Crystal  Case  Method  Remark  Bonded Cl–W distance [Å]  Height relative to the topmost heavy atom of the surface before adsorption [Å]
clean (0001) surface of ruthenium  Cl atom (in Cl3W; bonded to W) of the adsorbed product of the step WCl4* → WCl3* + Cl* (earlier: WCl5 dissociates at its bond to Cl), coverage 0.99 per nm²  r2SCAN+rVV10  the product may have lower forms  2.32  3.8